Simulation summary

LaZnGa2Al4 in P4/mmm by optB86b-vdW => calculated band gap 0.00 eV
LiIBr2 in P6_3/mmc by r2SCAN (remark: without LO-TO splitting) => top optical phonon 257 cm⁻¹
Zn5Se2Te3 in R3m by LDA => hole mass (harmonic mean over directions) 0.216 m_e
Zr2AgIn in P4/mmm by PBEsol => elastic Debye temperature 289.0 K
TiVS3Se in Cm by r2SCAN => density of states within about 0.2 eV of the Fermi level 0.329 states/eV per atom, spin polarisation near the Fermi level 76.55 %, largest spin moment on one atom 1.199 μB
Y3PdZn2 in P4/mmm by MACE-MPA-0 (machine-learned potential) => elastic constant C44 35.42 GPa, Poisson's ratio (Hill average) 0.286, longitudinal speed of sound in a polycrystal 4.142 km/s, transverse speed of sound in a polycrystal 2.269 km/s, elastic Debye temperature 266.8 K
sphalerite ZnSe, strained +1.8% in shear between [110] and [001] by PBEsol => energy relative to the unstrained cell 0.898 meV/atom, shear stress 0.713 GPa
MgZnHfTiN4 in P2/m, +1.2% biaxial strain in the (001) plane by B1WC => calculated band gap 1.83 eV
W4Mo3 in R3m by PBEsol => resistivity at 300 K 5.9 μΩ cm
BiSb3Se6 in Cm by PET-OMAD-S+D3(BJ) (machine-learned potential) => volume 25.8 Å³ per atom
Mg2CdHgS2Se2 in Pmm2 by HSE06 => calculated band gap 2.02 eV
Ni2PtAg3Bi6 in R-3, +1% biaxial (0001) strain at constant perpendicular cell length by r2SCAN (remark: without LO-TO splitting) => top optical phonon 156 cm⁻¹